We ran r²SCAN on zirconium titanium cobalt germanide (ZrTiCoGe) [Pmc21, orthorhombic] (remark: doubtful: the cell and its end members may not have kept one structure) and found that its energy of mixing from Zr2CoGe and Ti2CoGe in the Pmc21 structure is 22.56 meV/atom.